Computed values

formula, symmetry, functional, formation enthalpy [eV per atom], experiment
ZnFe2O4 (zinc ferrite), Imma, HSE06 hybrid DFT, -1.7, "ZnFe2O4 (Fd-3m): formation enthalpy = -1171.6 kJ/mol, or -1.7347 eV/atom (298 K)"
PtPdNb6, Pm-3, OFR2, -0.3, -